DFT results

With HSE06+D3(BJ), we obtain for MoWZr2S8 (Pmm2) an average DOS within approximately ±0.4 eV of the Fermi level of 0.314 states/eV per atom.
With DFT (LDA), we obtain for silver substituting for gold (Ag_Au) (site 2 of 2) in Au4ZrSc5 (P4/mmm) (site fraction 1/16) (remark: doubtful: it includes the strain energy of another functional's geometry) a substitutional energy of 0.97 eV.
Calculations on sodium substituting for strontium (Na_Sr) (next to 4 P and 3 Pt) in Pt3Sr4P (Pmm2) (site fraction 1/16) with DFT (PBEsol) yield a substitutional energy of 1.11 eV.
Calculations on MoLuRa2O6 (Fm-3m) with PBEsol+U yield an average DOS within approximately ±0.4 eV of the Fermi level of 0.379 states/eV per atom.
Calculations on the (10-10) facet of W2Nb (P-3m1) (7.8 Å slab) with hybrid DFT (HSE06) yield a theoretical electronic band gap of 0.00 eV.
With DFT (r2SCAN), we obtain for the (100) facet of Zn2Au2La (I4/mmm) (4.1 Å slab) a theoretical electronic band gap of 0.00 eV.
With DD-r2SCANH, we obtain for chlorine substituting for fluorine (Cl_F) in VHfF6 (Fm-3m) (16.7% Cl doping) a theoretical largest Eg near the Fermi energy of 6.897 eV, a theoretical gap between the highest occupied and lowest unoccupied levels of 6.897 eV, a net spin magnetic moment per cell of 3 Bohr magnetons and a highest spin moment of any atom of 2.487 Bohr magnetons.
With hybrid DFT (HSE06), we obtain for ruthenium substituting for rhodium (Ru_Rh) in skutterudite rhodium triphosphide (site fraction 1/8) an average DOS within approximately ±0.4 eV of the Fermi level of 0.093 states/eV per atom.
Calculations on Hf substituting for Zr in Zr4NbC4 (I4/m) (1 in 16) with hybrid DFT (HSE06) yield a substitutional energy of -0.03 eV.
With HISS, we obtain for the (11-20) facet of Pb2K2AsSb (P3m1) (8.8 Å slab) (remark: doubtful: it includes the strain energy of another functional's geometry) a surface energy per unit area of 0.39 J/m^2.
With sX-LDA, we obtain for Cd substituting for Ag in Sr2AgGa3Al4 (P-4m2) (1 in 4) an average DOS within approximately ±0.4 eV of the Fermi level of 0.237 states/eV per atom.
With GFN1-xTB (tight binding), we obtain for ordered Hf0.125Ti0.875N (C2/m) a VRH shear modulus G of 108.1 GPa, an E_Hill of 279.8 GPa and a Poisson's ratio from the Hill-averaged bulk and shear moduli of 0.294.
Calculations on the (11-20) facet of Zn3MgS3Se (P3m1) (5.8 Å slab) with hybrid DFT (HSE06) yield an electron affinity of 3.02 eV.
Calculations on Y2SbTe (P4/mmm) with DFT (r2SCAN) (remark: doubtful) yield an average DOS within approximately ±0.4 eV of the Fermi level of 0.357 states/eV per atom.
With DFT (PBEsol), we obtain for the (11-20) facet of hexagonal NiFeGe (8.0 Å slab) (remark: not the ground state) a work function of 4.85 eV.
With hybrid DFT (HSE06), we obtain for the (010) facet of Bi3Ni (Pnma) (6.1 Å slab) a theoretical electronic band gap of 0.00 eV. In the lab, bulk Bi3Ni (orthorhombic, Pnma) shows a band gap of 0 eV (a metal, no gap).
Calculations on a neutral oxygen monovacancy (V_O) (site 1 of 3) in Ti3WO8 (Immm) (36-atom simulation cell, with respect to the elemental phases) with rMS-RPBEl (remark: doubtful: it includes the strain energy of another functional's geometry) yield an E_form of 5.29 eV.
Calculations on Ni2PdTiGe2 (P4mm) with DFT (r2SCAN) yield a cell parameter a of 3.662 angstrom and a unit-cell edge length c of 6.211 angstrom.
With HSE12s, we obtain for the (010) facet of HgRbF2Br (P21/m) (7.3 Å slab) a theoretical electronic band gap of 4.28 eV.
With HSE12, we obtain for chromium substituting for calcium (Cr_Ca) in Ti2CaO4 (Cmcm) (site fraction 1/6) a net spin magnetic moment per cell of 4 Bohr magnetons and a highest spin moment of any atom of 3.210 Bohr magnetons.
With DFT (PBEsol), we obtain for the (100) facet of Al5Ti2 (C2/m) (11.3 Å slab) a surface energy per unit area of 2.00 J/m^2.
With DFT (r2SCAN), we obtain for Nb3ZrMg4N8 (R-3m) a cell parameter a of 6.188 angstrom and a unit-cell edge length c of 15.45 angstrom.
Calculations on tin substituting for iron (Sn_Fe) in Pt3Fe (P4/mmm) (site fraction 1/8) with PBEsol+DMFT yield a highest long-lived on-site d-electron moment in the paramagnetic (PM) phase of 2.943 Bohr magnetons and a highest instantaneous on-site magnetic moment of the d electrons of 3.074 Bohr magnetons.
With MACE-MPA-0 (machine-learned potential), we obtain for ordered CdS0.75Se0.25 (Pmmm) an atomic volume of 21.6 Å^3/atom.
Calculations on HfZr3Sb2P2 (Cm) with HISS yield an average DOS within approximately ±0.4 eV of the Fermi level of 0.229 states/eV per atom.
With TASK, we obtain for the (010) surface of BaGaSnSb3 (P21/m) (6.7 Å film) an average DOS within approximately ±0.2 eV of the Fermi level of 0.344 states/eV per atom.
With SCAN+rVV10, we obtain for Cu substituting for Mg (next to 3 S and 1 Te) in MgZn3S2Te2 (P3m1) (1 in 6) (remark: doubtful) a net spin magnetic moment per cell of 0.320 Bohr magnetons and a highest spin moment of any atom of 0.050 Bohr magnetons.
Calculations on BaYAs (I4/mmm) with vdW-DF-C09 yield an average DOS within approximately ±0.4 eV of the Fermi level of 1.046 states/eV per atom.
Calculations on Ni3Sb4O6F6 (I-43m) with HISS (remark: not the ground state) yield a theoretical largest Eg near the Fermi energy of 4.948 eV, a theoretical gap between the highest occupied and lowest unoccupied levels of 4.948 eV and a highest spin moment of any atom of 1.817 Bohr magnetons.
Calculations on a sheet of ZrSn2Se6 with DFT (PBEsol) yield an electron affinity of 5.82 eV.
Calculations on the (10-10) facet of Ti3Zr3Ge2Si (P-62m) (12.1 Å slab) with r2SCAN+SOC yield a work function of 3.52 eV.
Calculations on Au6La (C2/c) with DFT (PBEsol) yield an average DOS within approximately ±0.4 eV of the Fermi level of 0.369 states/eV per atom.